DFT results

Calculations on O on N's site with added H near the interface of Al2O3 on GaN(0001) (N-face GaN(000-1)/Al2O3, interface no. 2, 6.2 Å on the GaN side) with r²SCAN (remark: one site in one model; the passivant doesn't stay bonded at the defect; not checked against measurements) yield a binding energy relative to an isolated H atom (positive if bound) with the Fermi level at the valence band maximum of GaN of 2.20 eV, a H binding energy relative to the gas-phase atom (positive when bound, E_F midway between the VBM and CBM of GaN) of 1.02 eV and an energy released on binding a free H atom with the Fermi level at the bottom of the GaN conduction band of 1.27 eV.
With HSE, we obtain for substitutional Ge on an Ga site with added H near the amorphous HfO2/amorphous InGaZnO4 interface (2.9 Å from interface 1 on the amorphous InGaZnO4 side) (remark: one site in one model; includes a wider rearrangement of the stack; not checked against measurements) a H binding energy at fixed charge state q = +1 (free-atom reference, positive = bound) of 2.07 eV.
With HISS, we obtain for substitutional N on an O site with added H near the amorphous Al2O3/amorphous InGa3Zn2O8 interface (0.2 Å from interface 1 on the amorphous InGa3Zn2O8 side) (remark: one site in one model; includes a wider rearrangement of the stack; the passivant doesn't stay bonded at the defect; not checked against measurements) a H binding energy at fixed charge state q = +2 (free-atom reference, positive = bound) of 3.18 eV.
With HISS, we obtain for substitutional Zn on an In site with added H near the amorphous HfO2/amorphous In2O3 interface (3.1 Å from interface 1 on the amorphous In2O3 side) (remark: one site in one model; includes a wider rearrangement of the stack; not checked against measurements) a H binding energy at fixed charge state q = +2 (free-atom reference, positive = bound) of 5.91 eV, an energy gain on capture of a free H atom (positive if bound), Fermi level at the a-In2O3 valence band maximum of 5.91 eV and an energy gain on capture of a free H atom (positive if bound), Fermi level at the centre of the a-In2O3 gap of 5.31 eV.